{"compound": "YAsS", "space_group": "Pnma", "system": "(010) surface, 5.7 Å film", "method": "DFT-LDA", "E_vac − E_F [eV]": 4.84}
{"compound": "BaPdInGa(11-20) surface", "space_group": "R3m, rhombohedral", "system": "film 6.7 angstroms in thickness", "method": "optB88-vdW", "E_vac − E_F [eV]": 2.63}
{"compound": "MoRuNi(010) surface", "space_group": "P21/m, monoclinic", "system": "film 10.6 angstroms in thickness", "method": "DFT (PBEsol)", "E_vac − E_F [eV]": 4.91}
{"compound": "V2Ir3Zn(101) surface", "space_group": "P4/mmm, tetragonal", "system": "film 10.7 angstroms in thickness", "method": "optB88-vdW", "E_vac − E_F [eV]": 4.71}
{"compound": "PtPd5Cu6(010) surface", "space_group": "Cmmm, orthorhombic", "system": "film 18.9 angstroms in thickness", "method": "HSE06 hybrid DFT", "E_vac − E_F [eV]": 5.08}
{"compound": "CeAgGe", "system": "(11-20) surface slab, around 9 angstroms thick, outermost cerium swapped out for gadolinium", "method": "DFT (PBEsol)", "E_vac − E_F [eV]": 3.87}
{"compound": "Cu2Sb2S5", "system": "nanosheet", "method": "r2SCAN meta-GGA", "E_vac − E_F [eV]": 5.98}
{"compound": "SrBiSe2F", "system": "Ti substituting for Bi in a sheet, substituted fraction x = 1/4", "method": "optPBE-vdW", "remark": "doubtful", "E_vac − E_F [eV]": 4.59}